When Fe6MoTa2 (P6_3mc) is calculated with r²SCAN, the total magnetic moment per atom is 1.6 μB per atom.
We ran r2SCAN+U on FeO4Zn3 (P4/mmm) (remark: the magnetic order is undecided) and found that its total magnetic moment per atom is 0.0 μB per atom.
We ran r²SCAN on Hf6CrMn3Ga2N2 (Ima2) and found that its total magnetic moment per atom is 0.0 μB per atom.
When ScSiTi (P4/nmm) is calculated with r²SCAN (remark: the magnetic order is undecided), the total magnetic moment per atom is 0.2 μB per atom.